Simulation summary

PBEsol run on LaLuO3 [Pnma], under biaxial strain of +1.6% in the (010) plane finished: hole effective mass (harmonic mean over directions) = 1.082 m0, strain-induced change in total energy = 5.896 meV atom⁻¹, average in-plane stress (σ_xx + σ_yy)/2 (tensile > 0) = 4.173 GPa
PBEsol run on Mg3SnO4 [Cm] (remark: doubtful) finished: hole effective mass (harmonic mean over directions) = 5.396 m0
LDA run on Hf2SiN4 [Pm] (remark: doubtful) finished: hole effective mass (harmonic mean over directions) = 1.952 m0
LDA run on Mo2SSe2Te [P3m1], +0.5% biaxial strain in the (0001) plane finished: hole effective mass (harmonic mean over directions) = 0.936 m0
LDA run on SnMgO2, sheet (remark: doubtful: it relaxed to a cell whose proportions differ from the given one's by over 8%) finished: hole effective mass (harmonic mean over directions) = 1.582 m0
PBEsol run on PbGe4Se2Te3 [Cm] (remark: doubtful: the gap is so narrow that the bands may be inverted) finished: hole effective mass (harmonic mean over directions) = 0.076 m0
WC run on Sc3Ga2N5 [C2/m] finished: hole effective mass (harmonic mean over directions) = 0.459 m0
LDA run on ScGe2SbSe5 [P3m1] finished: hole effective mass (harmonic mean over directions) = 0.594 m0, Voigt–Reuss–Hill shear modulus = 33.80 GPa, VRH Young's modulus = 83.78 GPa, elastic constant C11 = 110.8 GPa, elastic constant C12 = 30.39 GPa
PBE run on HfZrO4 [Pmn21], 20 GPa finished: hole effective mass (harmonic mean over directions) = 2.417 m0
PBE run on Na6Cl5Br [Cmmm], -1% biaxial strain in the (010) plane (remark: doubtful) finished: hole effective mass (harmonic mean over directions) = 1.340 m0
PBEsol+U run on Cr3FeO6 [R3] (remark: doubtful) finished: hole effective mass (harmonic mean over directions) = 3.190 m0
PBEsol+D3(BJ) run on Cs2ClBr [P4/mmm], under biaxial strain of -3% in the (001) plane finished: hole effective mass (harmonic mean over directions) = 0.952 m0, strain-induced change in total energy = 8.740 meV atom⁻¹, average in-plane stress (σ_xx + σ_yy)/2 (tensile > 0) = -1.351 GPa
PBEsol run on wurtzite GaP [P63mc] finished: hole effective mass (harmonic mean over directions) = 0.234 m0; vs experiment: GaP (F-43m): hole mass = 0.67 m_e (300 K)
mBJ run on Sr2ZrSnO6 [I4/m] (remark: doubtful) finished: hole effective mass (harmonic mean over directions) = 2.634 m0
r2SCAN run on Bi2FeAlO6 [R3], +3% biaxial strain in the (0001) plane (remark: not the ground state; doubtful: two programs disagree under PBEsol) finished: hole effective mass (harmonic mean over directions) = 2.095 m0, strain-induced change in total energy = 21.58 meV atom⁻¹
r2SCAN run on YInAl2N4 [Cm] (remark: doubtful) finished: hole effective mass (harmonic mean over directions) = 0.709 m0
PBEsol run on SrCa3Zn2As4 [Amm2] (remark: doubtful: the gap is so narrow that the bands may be inverted) finished: hole effective mass (harmonic mean over directions) = 0.366 m0
rev-vdW-DF2 run on Ge2Sc2Se5 [P-3m1] finished: hole effective mass (harmonic mean over directions) = 0.713 m0
r2SCAN run on Zn6S5Se [P3m1] finished: hole effective mass (harmonic mean over directions) = 0.464 m0
PBEsol run on GaAlSb2 [P3m1], -0.75% strain applied along the [11-20] axis (remark: doubtful: the gap is so narrow that the bands may be inverted) finished: hole effective mass (harmonic mean over directions) = 0.082 m0
r2SCAN run on La2HfN2O2 [P-6m2] finished: hole effective mass (harmonic mean over directions) = 0.648 m0
PBEsol run on HfTi2SiO8 [Pm], +3% uniaxial strain along [010] finished: hole effective mass (harmonic mean over directions) = 1.720 m0, strain-induced change in total energy = 9.932 meV atom⁻¹, tension-positive uniaxial stress = 10.26 GPa
TPSS run on AlBN2 [R3m], -2% biaxial strain in the (0001) plane (remark: doubtful) finished: hole effective mass (harmonic mean over directions) = 0.705 m0
PBEsol run on CdH2O2, sheet (remark: doubtful) finished: hole effective mass (harmonic mean over directions) = 1.229 m0
rev-vdW-DF2 run on Sn3GeO4 [C2/m], at 4.5 GPa (remark: doubtful) finished: hole effective mass (harmonic mean over directions) = 1.371 m0
PBE run on Ca2TiSiO6 [Fm-3m], under biaxial strain of +1.5% in the (001) plane (remark: doubtful) finished: hole effective mass (harmonic mean over directions) = 1.073 m0
r2SCAN+rVV10 run on NaBiZr2O6 [R3] finished: hole effective mass (harmonic mean over directions) = 3.444 m0
LDA run on Sn2GeSeTe2 [P3m1], +1% biaxial strain parallel to (0001), zero out-of-plane strain (remark: doubtful: the gap is so narrow that the bands may be inverted) finished: hole effective mass (harmonic mean over directions) = 0.176 m0
optB88-vdW run on ScInN2 [P4/mmm], +0.75% strain applied along the [001] axis (remark: doubtful: the gap is so narrow that the bands may be inverted) finished: hole effective mass (harmonic mean over directions) = 0.534 m0
PBE run on La2ScAlO6 [I4/m], under biaxial strain of +1% in the (001) plane (remark: doubtful) finished: hole effective mass (harmonic mean over directions) = 1.026 m0
GFN1-xTB (tight binding) run on PtSe2, sheet, +1% uniaxial strain in its plane, at right angles to a shortest lattice vector finished: hole effective mass (harmonic mean over directions) = 1.970 m0, strain-induced change in total energy = 0.577 meV atom⁻¹, uniaxial stress (tension positive) = 0.465 N/m
GLLB-SC run on Sr2MgWO6 [I4/m], under biaxial strain of -2.4% in the (001) plane (remark: doubtful) finished: hole effective mass (harmonic mean over directions) = 2.746 m0